{"compound": "L10 PtV", "system": "(101) facet, 11.0 Å film", "method": "PET-OMAD-S (machine-learned potential)", "surface energy [J m⁻²]": 2.3}
{"compound": "Na₂Ni₂S₄Ti", "space_group": "C2/m, #12", "system": "(010) facet, 5.2 Å film", "method": "SevenNet-0 (machine-learned potential)", "surface energy [J m⁻²]": 0.6}
{"compound": "AuPd2InSn2", "space_group": "P-3m1", "system": "(11-20) surface, 9.1 Å film", "method": "PET-MAD-S 1.6 (machine-learned potential)", "surface energy [J m⁻²]": 0.8}
{"compound": "WIr8", "space_group": "I4/mmm", "system": "(001) surface, 3.8 Å film", "method": "HISS", "remark": "doubtful: it includes the strain energy of another functional's geometry", "surface energy [J m⁻²]": 3.7}